Simulation summary

formula	space group	system	method	result
YMnAl₃	Pm3̄m	-	PBEsol+DMFT	long-time d-shell moment in the paramagnet (maximum over sites) 0.206 Bohr magnetons; largest instantaneous d-electron local moment 1.800 Bohr magnetons; quasiparticle mass enhancement 1.194
Mg₄Ta₃MnN₈	R3̄m	neutral Mg on the Ta site, periodic cell with 32 atoms	PBEsol+DMFT	long-time d-shell moment in the paramagnet (maximum over sites) 4.565 Bohr magnetons; largest instantaneous d-electron local moment 4.612 Bohr magnetons
wurtz-stannite Cu₂ZnSiS₄	-	Ni atom occupying a Zn lattice site, 1 out of 4	PBEsol+DMFT	long-time d-shell moment in the paramagnet (maximum over sites) 0.868 Bohr magnetons; largest instantaneous d-electron local moment 1.028 Bohr magnetons
NiCo₂O₄	I4₁/amd	-	PBEsol+DMFT	long-time d-shell moment in the paramagnet (maximum over sites) 1.890 Bohr magnetons; largest instantaneous d-electron local moment 1.939 Bohr magnetons